* Cl_O defect in a-In-Ga-O (In/Ga = 2/1), at an O site originally bonded to Ga at 1.86 Å, Ga at 1.94 Å, In at 2.26 Å, Fermi level at the conduction band minimum, against ½Cl2 and ½O2: HSE06 (relaxed in HSE06) (remark: a learned potential made the glass; not checked against measurements; one site in one model) E_form, charge state +1 1.66 eV
* gas-phase dissociation ZrCl3(OPh)⁺ → ZrCl3 + OPh⁺: ωB97M-V//ωB97X-D3(BJ) (remark: not checked against measurements) dissociation energy (T = 0 K) 4.29 eV
* cleavage of the Si-N bond in Si(NH2)3-NH2 (Si3N4 cluster model) by aqueous HF in the presence of HCl, 3 further explicit waters, etchant at 1 mol/L, its parts already together, associative path: PBE0-D3(BJ)/SMD//B3LYP-D4 (remark: this method missed its lab check; the change with temperature is unreliable; ωB97M-V's Si-N barriers are far below those from measured etch rates) log10 of the pseudo-first-order Eyring rate constant per bond in s⁻¹ at 80 °C and 1 mol/L preassociated etchant 7.1
* CH2 on mono-Cl-terminated Si(100)-(2×1), both dimer atoms carrying one Cl each, coverage 0.85 per nm², intact: ωB97M-V//r2SCAN+rVV10 (remark: not checked against measurements; distant slab atoms move, so it may depend on the cell's size; at best metastable, as a reacted form is lower in r2SCAN+rVV10) adsorption energy (negative if bound) -1.92 eV
* subsurface interstitial H under the ferromagnetic Ni(111) surface, 2.1 H atoms/nm², most stable site up to 2.15 Å deep: RPBE on rescaled rev-vdW-DF2 geometries (remark: the same calculation in rev-vdW-DF2 missed its lab check on pure metals) hydrogen absorption energy E_abs referenced to gas-phase 1/2 H2 (negative values are exothermic) 0.26 eV, ΔE relative to on-surface H 0.64 eV
* glassy SiO2, one CH4 molecule, at one cell's bottleneck, in a ring of 8 Si and 8 O atoms, centred 2.02 Å from the nearest atom of the undisturbed glass, closest contact H to O 2.14 Å: rev-vdW-DF2 on r2SCAN+rVV10 geometries (remark: not checked against measurements; a learned potential made the glass) permeation energy barrier ΔE_perm (top of the easiest pathway through the glass, with the free gas as zero) 1.58 eV, activation energy for diffusion, from the most stable site to the top of the easiest path through the glass 1.87 eV
* gas-phase dissociative electron attachment e⁻ + YCl3(NHMe2) → YCl3⁻ + HNMe2: PBE0-D3(BJ)//ωB97X-D3(BJ) (remark: not checked against measurements) thermochemical threshold at 0 K 0.13 eV
* gas-phase dissociative electron attachment e⁻ + SnCl2(NEt2) → SnCl(NEt2)⁻ + Cl: r2SCAN-D4//ωB97X-D3(BJ) (remark: not checked against measurements) thermochemical threshold at 0 K 1.54 eV
* Si0.5Ge0.5(001)-2×1 with H surface coverage, in-plane lattice constant fixed to that of Si (ε = −2.0%), reaction H* + H* → H2(g) (recombinative desorption) at neighbouring atoms of two dimers in one row (Si-H and Si-H), 2.36 nm² cell: transition-state theory on r2SCAN+rVV10 (remark: this method missed its lab check on barriers; one random arrangement of the alloy) log10(k/s⁻¹) at 400 °C -3.2, log10(k/s⁻¹) at 600 °C 0.9, log10(k/s⁻¹) at 800 °C 3.4, log10(k/s⁻¹) at 1000 °C 5.2
* substitutional Al atom in the topmost atomic layer of the stepped Mo(321) surface: rev-vdW-DF2 (remark: this method missed its lab check on pure metals) substitution energy E_sub (Al on the Mo site, elemental solid reference states) -1.48 eV, seg. energy (ref. like site at depth 4.0 Å, negative favors this site) -1.00 eV
* unsupported 6-cation-layer HfO2 (110) slab cleaved from the tetragonal P42/nmc phase, indexed on a 3.6 × 3.6 × 5.2 Å cell, with 1 HCl taken up on each face per 26 Å² cell: LDA on r2SCAN+rVV10 geometries (remark: not checked against measurements) parent-crystal ΔE vs. bulk monoclinic (P21/c) 114.6 meV per cation
* wurtzite Al0.67Sc0.33N(0001) thin-film capacitor with its top and bottom Ta(111) electrodes shorted together, 8 cation planes thick, ordered alloy with zigzag chains of the rarer cation, bcc Ta strained to fit the film, single domain: TASK on r2SCAN+rVV10 geometries (remark: the same calculation in HSE06 missed its lab check; the electrode is strained by up to 5.3%; an electrode reconstructed; an interface reacted) conduction-band offset from the electrode Fermi level (P away from the interface) 1.39 eV, Schottky barrier for electrons Φ_Bn (P toward the contact) 0.89 eV, hole Schottky barrier height with polarization pointing away from the interface 2.39 eV, hole injection barrier at the electrode to which the polarization points 2.89 eV
* an isolated pair of neutral Sn and Re atoms, lowest electronic state found, relative to the separate atoms: scalar-relativistic r2SCAN (remark: not checked against measurements) V(r = 0.9 Å) 454.6 eV, V(r = 1 Å) 287.2 eV
* a-InGaZnO (In:Ga:Zn = 5:1:6), Zn atom (neighbours O at 1.86, 1.95 and 1.98 Å; H at 1.75 Å; nearest metal Zn at 2.60 Å; 1.75 Å from the defect) at an O vacancy holding one H (charge 0; as H on metal; the missing O was bonded to 2 In and 2 Zn; nearest metals Zn at 1.9 Å, Zn at 2.1 Å, In at 2.1 Å, In at 2.3 Å and In at 3.7 Å): r2SCAN meta-GGA (remark: a learned potential made the glass; this form is never the stable one in HSE06) N_s↑ − N_s↓ in the atom's PAW sphere 0.001 electrons, p-orbital spin population in the atom's PAW sphere 0.019 electrons, d-projected spin population within the atomic PAW sphere 0.025 electrons
* Si dangling bond (backed by three Si) near the interface of HfO2/SiO2 on Si(001) (model 2), 0.8 Å into the Si from interface 1, the upper (001) face of Si against SiO2, Fermi level at the VBM of Si, against H2 molecules: r2SCAN meta-GGA (remark: one site in one model; not checked against measurements) E^f (q = +1), H-passivated site as reference 1.20 eV, E^f (q = 0), H-passivated site as reference 1.13 eV, E^f (q = -1), H-passivated site as reference 1.68 eV
* initially unpassivated tungsten (110) surface with chlorine adsorbed to an areal density of 14.2 atoms/nm², reaction 1/2 Cl2(g) → Cl(surface), 0.85 nm² cell: r2SCAN+rVV10 (remark: this method missed its lab check; a rebuilt layer, which a real surface needn't reach) cumulative average reaction energy up to this coverage, starting from zero -2.17 eV, mean differential reaction energy over the coverage step from 10.6 per nm² to this coverage -0.73 eV
* dissociative (e, 2e) ionisation of an isolated In(allyl) molecule into a singly charged indium cation and neutral allyl: r2SCAN-D4//ωB97X-D3(BJ) (remark: not checked against measurements; a structure keeps a stray imaginary mode) thermochemical threshold at 0 K 7.72 eV
* clean α-Al2O3(0001), O atom (in C3H9OSi; bonded to C and Si, and to Al of the surface) of reacted SiMe3(OMe) (split into C3H9OSi (on Al and O) and CH3 (on Al)), coverage 0.73 per nm²: r2SCAN on r2SCAN+rVV10 geometries (remark: other products may be lower) ground-state Bader charge of O -1.44 e, Bader charge on O in the core-hole state, including the charge of the hole -0.84 e, adsorbate Bader electron gain in the core-hole state (overstates charge transfer) 0.13
* Ta2AlC (P63/mmc), H migration by the interstitial mechanism: PBEsol on rescaled r2SCAN geometries (remark: not checked against measurements) migration barrier for 3D diffusion without ZPE correction 2.56 eV, activation energy for three-dimensional migration including r2SCAN zero-point energy 2.66 eV
* an isolated pair of neutral B and Zn atoms, lowest electronic state found, relative to the separate atoms: scalar-relativistic CCSD(T) (remark: not checked against measurements) V(r = 0.1 Å) 10546.6 eV, V(r = 0.125 Å) 7329.2 eV, V(r = 0.15 Å) 5314.2 eV, V(r = 0.2 Å) 3018.2 eV, V(r = 0.25 Å) 1856.3 eV, V(r = 0.3 Å) 1222.8 eV
* amorphous InGaZnO4 of low density (5.24 g/cm³), O atom (bonded to 2 In and 2 Zn; 3.94 Å from the defect) at an O vacancy (charge +2; the missing O was bonded to 1 In, 1 Ga and 1 Zn; nearest metals Ga at 2.1 Å, In at 2.4 Å, Zn at 2.4 Å, Zn at 2.8 Å and In at 3.2 Å): r2SCAN meta-GGA (remark: not checked against measurements; a learned potential made the glass; without the cell's charged background, about 0.2 eV higher per unit of positive charge; with the core hole its sign may differ) O 1s XPS binding energy shift (initial-state approximation) referenced to the mean of all O sites in the defect-free film 0.32 eV, O 1s binding energy shift in the initial-state approximation, relative to the same atom without the defect -0.02 eV
* adsorbate-free CoSi2(111) cut to expose an intact Si-Co-Si sandwich layer, C atom (in C2H6N; bonded to 3 H and N; one of 2 alike) of reacted Sn(NMe2)4 (split into C6H18N3Sn (on Co and Si) and C2H6N (on Si)), coverage 0.91 per nm²: r2SCAN on r2SCAN+rVV10 geometries (remark: other products may be lower) ground-state Bader charge of C 0.37 e, Bader charge on C in the core-hole state, including the charge of the hole -0.76 e, adsorbate Bader electron gain in the core-hole state (overstates charge transfer) 0.49, range of initial-state C 1s core-level shifts among like atoms (max − min) 0.06 eV
* aqueous-phase [InF(H2O)5]2+, octahedral, singlet: ωB97M-V/SMD//B3LYP-D4 with no outer waters E(HOMO) -12.673 eV, energy of the lowest unoccupied molecular orbital (which may be diffuse) -0.141 eV, implicit-solvent free energy of solvation -1061.4 kJ mol⁻¹, dipole moment relative to the centre of mass 15.17 D
* H-adatom-decorated Fe_W in isolated 1L 2H-WS2: r2SCAN+rVV10 (remark: not checked against measurements) formation energy when neutral (from bcc Fe, H2 gas and bcc W) 3.40 eV
* a 6-atom Cu cluster on β-Si3N4(0001) with 6.0 Si-H and 6.0 NH per nm², lowest form found, unreacted with the surface: HSE06+D3(BJ)//r2SCAN+rVV10 (remark: the same calculation in r2SCAN+rVV10 missed its lab check; rests on an intact structure that is metastable against reacting with the surface) energy gain per atom on clustering of isolated adatoms (positive if clustering is favorable) 1.43 eV, average binding energy per atom of the supported cluster, free-atom reference (positive = bound) 2.03 eV, fragmentation energy, N → 4 + 2 atoms, both fragments adsorbed 1.61 eV
* ZrO2 in the polar orthorhombic Pca2_1 structure doped with Sn at 3.12% of cation sites and containing uncompensated O vacancies at 1.56% of O sites, stress-free, one quasi-random Zr31SnO63 cell, single domain, axis 1 the long one and 3 along the polarization as counted from fluorite: HSE06 hybrid DFT (remark: not checked against measurements) stiffness coefficient C44 84 GPa, stiffness coefficient C55 75 GPa, stiffness coefficient C66 111 GPa
* hydroxylated hexagonal La2O3(0001) (10.0 OH/nm²), HfCl4 adsorbed, 1.20 nm² cell: transition-state theory on optB88-vdW//r2SCAN+rVV10 (remark: not checked against measurements; includes a rearrangement of the surface; the slab has a lower form; the surface has many forms, and lower ones may exist) Arrhenius parameter E_a of molecular desorption at 250 °C 3.53 eV, lg(k_des/s⁻¹), molecular desorption, T = 150 °C -23.1, lg(k_des/s⁻¹), molecular desorption, T = 250 °C -15.0, lg(k_des/s⁻¹), molecular desorption, T = 350 °C -9.6, lg(k_des/s⁻¹), molecular desorption, T = 450 °C -5.6
* wurtzite AlN with Yb on 8.33% of the cation sites, stress-free, one quasi-random Al44Yb4N48 cell, uniform polarization reversal through the layered hexagonal structure: r2SCAN meta-GGA (remark: not checked against measurements) switching barrier E_b 217.5 meV per formula unit, energy of the switched state relative to the initial state, with the dopant sites unchanged 0.4 meV per formula unit, spontaneous polarization P_s (half the switched charge along c) 127.5 μC cm⁻²
* zinc oxide, hydrogen diffusing interstitially, path: the lowest for long-range travel, charge +1: HSE06 hybrid DFT (remark: not checked against measurements) migration energy barrier 0.79 eV
* SiHCl3* → SiHCl2* + Cl* on the Si-terminated NiSi2(111) surface: r2SCAN+rVV10//rev-vdW-DF2 (remark: not checked against measurements) surface reaction energy ΔE, each adsorbate in its own cell -1.03 eV
* TiCuGe (Pnma, #62), r2SCAN structure, axes b < a < c: PBEsol + Boltzmann transport with a constant mean free path (remark: the same calculation in r2SCAN missed its lab check) low-field Hall coefficient R_0 for H ∥ a at T = 295 K 1.20 ×10⁻¹⁰ m³/C, ordinary low-field Hall coefficient R_H for B ∥ b at 295 K (negative for electrons) 4.82 ×10⁻¹⁰ m³/C, ordinary Hall coefficient R_0 in the low-field limit (T = 295 K, H ∥ c, negative for electrons) 1.19 ×10⁻¹⁰ m³/C, direction-averaged ordinary low-field Hall coefficient R_H at 295 K (negative for electrons) 2.40 ×10⁻¹⁰ m³/C
* the gas-phase dissociative electron attachment e⁻ + 2-C5F8 → CF3CFCCCF3 + F⁻, parent molecule: octafluoro-2-pentyne: ωB97M-V//ωB97X-D3(BJ) (remark: not checked against measurements) thermochemical threshold at 0 K 1.09 eV